DFT results

With PBEsol on HSE06 geometries, we obtain for the Re interstitial in diamond cubic Si in Fd3̄m, cubic (charge 0, spin 1/2, about D2 symmetry, nucleus: Si with 4 Si at 2.35 to 2.36 Å, 4.5 Å from the atom with the most spin, mean of 4 alike, the higher in axial coupling's size of 2 such) (remark: not a gapped ground state in this method; the isotropic part lacks core polarization) an isotropic hyperfine interaction with the ²⁹Si nucleus of -17.1 MHz and a ²⁹Si dipolar hyperfine coupling T (A∥ = a_iso + 2T) of -0.36 MHz.
With HSE06, we obtain for a complex of Si-site As and C-site F in 4H-SiC in P6₃mc, hexagonal (4H polytype, charge +1, spin 1/2, on the hexagonal site of Si and the quasi-cubic site of C, about C1 symmetry, nucleus: Si with 4 C at 1.88 to 1.90 Å, 3.11 Å from the atom with the most spin) (remark: the isotropic part lacks core polarization) an isotropic hyperfine interaction with the ²⁹Si nucleus of -26.5 MHz and a ²⁹Si dipolar hyperfine coupling T (A∥ = a_iso + 2T) of -2.03 MHz.